Simulation summary

[transition-state theory with Eckart tunneling on PW6B95-D3(BJ)//ωB97X-D3(BJ)] gas-phase reaction WCl5 + cyclo[OSiH2OSiH2] → W(OSiH2OSiH2Cl)Cl4, second reactant: a molecular model of a siloxane ring of two Si; surface modeled: silica (remark: not checked against measurements; overstated, as the saddle lies below the reactants; strong spin-orbit coupling is left out): log10 of the rate constant in cm³ molecule⁻¹ s⁻¹ (100 °C, high-pressure limit) = -9.6, log10 of the rate constant in cm³ molecule⁻¹ s⁻¹ (200 °C, high-pressure limit) = -9.6, log10 of the rate constant in cm³ molecule⁻¹ s⁻¹ (300 °C, high-pressure limit) = -9.9, log10 of the rate constant in cm³ molecule⁻¹ s⁻¹ (400 °C, high-pressure limit) = -10.4